{"compound": "the gas-phase ligand exchange SnH3Cl + BH3 → SnH4 + BH2Cl", "method": "r2SCAN-D4//ωB97X-D3(BJ)", "remark": "not checked against measurements", "enthalpy of the singlet transition state relative to the separated reactants at 298 K [kJ mol⁻¹]": -9.1}
{"compound": "gas-phase reaction SiCl₃F + HF → SiCl₂F₂ + HCl", "method": "CCSD(T)//ωB97X-D3(BJ)", "remark": "the same calculation in ωB97M-V missed its lab check on activation energies", "enthalpy of the singlet transition state relative to the separated reactants at 298 K [kJ mol⁻¹]": 124.0}
{"compound": "gas-phase ligand exchange Zr(N(CH₃)₂)4 + Si₂H₆ → ZrH(N(CH₃)₂)3 + CH₃N(CH₃)SiH₂SiH₃", "method": "PBE0-D3(BJ)//ωB97X-D3(BJ)", "remark": "not checked against measurements; the saddle lies below the separated products", "enthalpy of the singlet transition state relative to the separated reactants at 298 K [kJ mol⁻¹]": 8.5}
{"compound": "gas-phase reaction GeH₃NH₂ + NH₃ → GeH₂(NH₂)₂ + H₂", "method": "PW6B95-D3(BJ)//ωB97X-D3(BJ)", "remark": "the same calculation in ωB97M-V missed its lab check on activation energies", "enthalpy of the singlet transition state relative to the separated reactants at 298 K [kJ mol⁻¹]": 177.0}
{"compound": "gas-phase reaction Mo(MeCp)(CO)2(NO) + Si(NH2)4 → Mo(NHSi(NH2)3)(CO)2(NO) + MeCpH", "system": "second reactant: a molecular model of an amino group; surface modeled: silicon nitride; MeCpH: 1-methylcyclopentadiene", "method": "PBE0-D3(BJ)//ωB97X-D3(BJ) (ωB97X-V for some structures)", "remark": "not checked against measurements; the saddle lies below the separated products; another of the model's groups binds in the highest saddle, which may lie too low", "enthalpy of the singlet transition state relative to the separated reactants at 298 K [kJ mol⁻¹]": 83.0}
{"compound": "gas-phase reaction RhF₆ + CH₃CH₂OH → Rh(CH₃CH₂O)F₅ + HF", "method": "PBE0-D3(BJ)//ωB97X-D3(BJ)", "remark": "the same calculation in ωB97M-V missed its lab check on activation energies", "Δ‡H at 298 K (quartet path, vs. separated reactants) [kJ mol⁻¹]": -29.1}
{"compound": "gas-phase reaction SiH₂Cl₂ + HBr → SiH₂BrCl + HCl", "method": "r2SCAN-D4//ωB97X-D3(BJ)", "remark": "the same calculation in ωB97M-V missed its lab check on activation energies", "enthalpy of the singlet transition state relative to the separated reactants at 298 K [kJ mol⁻¹]": 128.6}
{"compound": "the gas-phase protolysis GeCl(OH)3 + H2O → Ge(OH)4 + HCl", "method": "PBE0-D3(BJ)//ωB97X-D3(BJ)", "remark": "the same calculation in ωB97M-V missed its lab check on activation energies", "enthalpy of the singlet transition state relative to the separated reactants at 298 K [kJ mol⁻¹]": 37.0}
{"compound": "vapor-phase protonolysis of Ti(CH₃CH(CH₃)O)4 with CH₃OH, yielding Ti(CH₃CH(CH₃)O)3(CH₃O) + CH₃CH(CH₃)OH", "method": "PBE0-D3(BJ)//ωB97X-D3(BJ)", "remark": "the same calculation in ωB97M-V missed its lab check on activation energies; the saddle lies below the separated products", "enthalpy of the singlet transition state relative to the separated reactants at 298 K [kJ mol⁻¹]": 0.4}
{"compound": "gas-phase oxidative addition of N₂H₄ to IrCl₃ to form Ir(NH₂)₂Cl₃", "method": "ωB97M-V//ωB97X-D3(BJ)", "remark": "this method missed its lab check on activation energies; strong spin-orbit coupling is left out", "enthalpy of activation at 298 K (triplet pathway, from separated reactants) [kJ mol⁻¹]": -35.8}
{"compound": "gas-phase protolysis SiH(N(CH3)2)3 + CH3SH → SiH(N(CH3)2)2(SCH3) + HN(CH3)2", "method": "PBE0-D3(BJ)//ωB97X-D3(BJ)", "remark": "the same calculation in ωB97M-V missed its lab check on activation energies; part of the path wasn't followed, so the barrier may be higher", "enthalpy of the singlet transition state relative to the separated reactants at 298 K [kJ mol⁻¹]": 57.8}
{"compound": "gas-phase reaction W(OH)₂F₄ + H₂O → W(OH)₃F₃ + HF", "method": "PW6B95-D3(BJ)//ωB97X-D3(BJ)", "remark": "the same calculation in ωB97M-V missed its lab check on activation energies", "enthalpy of the singlet transition state relative to the separated reactants at 298 K [kJ mol⁻¹]": 52.7}
{"compound": "gas-phase abstraction Ru(MeCp)2 + CH3 → Ru(cyclo[C(CH2)CHCHCHCH])(MeCp) + CH4", "method": "ωB97M-V//ωB97X-D3(BJ)", "remark": "this method missed its lab check on activation energies", "doublet TS enthalpy relative to isolated reactants (T = 298 K) [kJ mol⁻¹]": 43.3}
{"compound": "the gas-phase reaction Hf(MeCp)2(CH3)2 + cyclo[OSiH2OSiH2OSiH2] → Hf(OSiH2OSiH2OSiH2(cyclo[C(CH3)CHCHCHCH]))(MeCp)(CH3)2", "system": "second reactant: a molecular model of a siloxane ring of three Si; surface modeled: silica", "method": "ωB97M-V//ωB97X-D3(BJ)", "remark": "not checked against measurements; another of the model's groups binds in the highest saddle, which may lie too low", "enthalpy of the singlet transition state relative to the separated reactants at 298 K [kJ mol⁻¹]": 179.8}
{"compound": "gas-phase oxidative addition of HF to RhCl₃ to form RhHCl₃F", "method": "PW6B95-D3(BJ)//ωB97X-D3(BJ)", "remark": "the same calculation in ωB97M-V missed its lab check on activation energies; a ground state's spin is unsure; part of the path wasn't followed, so the barrier may be higher", "enthalpy of activation at 298 K (triplet pathway, from separated reactants) [kJ mol⁻¹]": 161.5}
{"compound": "the gas-phase protolysis MoO2(acac)2 + HCOOH → MoO2(HCOO)(acac) + Hacac", "system": "Hacac: acetylacetone (enol), acac: acetylacetonate", "method": "r2SCAN-D4//ωB97X-D3(BJ)", "remark": "the same calculation in ωB97M-V missed its lab check on activation energies; the saddle lies below the separated products", "enthalpy of the singlet transition state relative to the separated reactants at 298 K [kJ mol⁻¹]": -19.5}